Calculated properties

Q: What does r2SCAN give for pyrochlore Lu2Ti2O7?
A: The compression modulus is 211 GPa.

Q: What does r2SCAN+U give for Mn1 Ni2 O6 Rh1 (space group R3)?
A: The compression modulus is 209 GPa.

Task: estimate the r2SCAN result for ordered BaIn0.5Ga1.5Sn2 (space group P-4m2).
Answer: compression modulus 44 GPa

Task: estimate the r2SCAN result for Al4GeO8 (space group C2/m).
Answer: compression modulus 193 GPa

Task: estimate the r2SCAN result for Al1 B2 Mo2 (space group P4/mbm).
Answer: compression modulus 277 GPa

Q: What does r2SCAN give for Y2NiGa3 (space group Cm)?
A: The compression modulus is 89 GPa.

Q: What does r2SCAN give for Ba5Mo2N7 (space group P-1)?
A: The compression modulus is 62 GPa.

Task: estimate the r2SCAN result for K2B4O5(OH)4·H2O (space group P-1).
Answer: compression modulus 34 GPa

Q: What does r2SCAN give for Au1 Rh1 Zn2 (space group P4/mmm)?
A: The compression modulus is 169 GPa.

Q: What does r2SCAN+U give for Co10 Ge3 O16 (space group R-3m)?
A: The compression modulus is 182 GPa.

Task: estimate the r2SCAN result for As1 Sc6 Se3 Si2 (space group C2/m).
Answer: compression modulus 83 GPa

Q: What does r2SCAN give for Ag1 Au1 Ca4 N2 (space group Amm2)?
A: The compression modulus is 60 GPa.

Q: What does r2SCAN+rVV10 give for ZnAu2(CN)8·8H2O (space group P-1)?
A: The compression modulus is 20 GPa.

Task: estimate the r2SCAN result for C1 N3 O2 Y6 (space group C2/m).
Answer: compression modulus 159 GPa

Task: estimate the r2SCAN result for CaIrAs (space group I41md).
Answer: compression modulus 107 GPa

Task: estimate the r2SCAN result for Al1 Mg2 Pd4 Y1 (space group R-3m).
Answer: compression modulus 105 GPa

Q: What does r2SCAN give for Ga1 Pd2 Zr1 (space group P63/mmc)?
A: The compression modulus is 160 GPa.

Task: estimate the r2SCAN result for Ga3 Nb2 (space group Fdd2).
Answer: compression modulus 157 GPa

Task: estimate the r2SCAN result for CaAg2In (space group P63/mmc).
Answer: compression modulus 60 GPa

Task: estimate the r2SCAN result for Cr1 Ge1 Ti1 (space group P-62m).
Answer: compression modulus 120 GPa

Task: estimate the r2SCAN result for Cu1 Ni1 Ti1 Zn1 (space group F-43m).
Answer: compression modulus 162 GPa

Q: What does r2SCAN give for CsO3 (space group P21/c)?
A: The compression modulus is 16 GPa.

Task: estimate the r2SCAN result for As1 S1 Ti1 (space group Immm).
Answer: compression modulus 109 GPa

Task: estimate the r2SCAN result for Ba7Au4O (space group C2/m).
Answer: compression modulus 24 GPa

Q: What does r2SCAN give for Hf1 La1 N1 O2 (space group I212121)?
A: The compression modulus is 185 GPa.

Task: estimate the r2SCAN+rVV10 result for Na2Zn2(C2O4)3·2H2O (space group P21/c).
Answer: compression modulus 35 GPa

Q: What does r2SCAN give for Fe6 Mn1 V1 (space group Pm-3)?
A: The compression modulus is 145 GPa.

Q: What does r2SCAN give for Co1 P1 Zr1 (space group Pnma)?
A: The compression modulus is 206 GPa.

Task: estimate the r2SCAN result for Cu1 In1 S2 (space group Pna21).
Answer: compression modulus 73 GPa
In the lab, Cu1 In1 S2 (chalcopyrite, I-42d) shows a bulk modulus of 71.1 GPa.

Task: estimate the r2SCAN+U result for La4MgMo2O12 (space group P-1).
Answer: compression modulus 107 GPa

Task: estimate the r2SCAN result for Ag1 Mg1 O4 P1 (space group P-1).
Answer: compression modulus 68 GPa

Task: estimate the r2SCAN result for V3Mo3Al2 (space group R32).
Answer: compression modulus 202 GPa